Computed values

[HSE12s] RhPt2B(100) (Pmmn), 5.6 Å slab (remark: doubtful: the cells may differ in a second way, such as a distortion that only some of them made, so their differences needn't come from the stated change): WF = 5.31 eV
[HSE06] AgCu4(101) (P4/mmm), 10.6 Å slab: WF = 4.25 eV
[HSE06] BaAgSi (P63/mmc), (11-20) surface, 10.9 Å film: WF = 3.12 eV
[HISS] Sc4ZrRu5(110) (P4/mmm), 9.0 Å slab: WF = 4.00 eV
[PBEsol] AlB2-type ScB2 (P6/mmm), (10-11) surface, 17.1 Å film: WF = 3.77 eV [measured: ScB2 (P6/mmm): work function 2.9 eV (Richardson constant 4.6, thermionic emission)]
[PBEsol] PdNi4, (100) slab, thickness ≈ 7 Å, indexed as {211} in the underlying cubic cell, Pt substituted for the outermost Ni: WF = 5.38 eV
[PBEsol] Hf2RuSi2 (P4/mbm), (100) surface, 15.6 Å film: WF = 4.17 eV
[SOGGA] FeGa2Al6, (10-10) slab, around 12 Å in thickness, indices relative to the ordered structure's axes, outermost Al exchanged for Tl: WF = 4.09 eV
[r2SCAN] MgZn2-type UNi2(10-10), 4.2 Å slab: WF = 3.69 eV
[LDA] Ti3VC2N2 (C2/m), (010) surface, 4.5 Å film: WF = 3.78 eV
[HSE06] Y2NO(10-10) (R-3m), 9.8 Å slab: WF = 3.33 eV
[PBEsol] Nb2Mn3Al(10-10) (P63/mmc), 8.3 Å slab: WF = 4.34 eV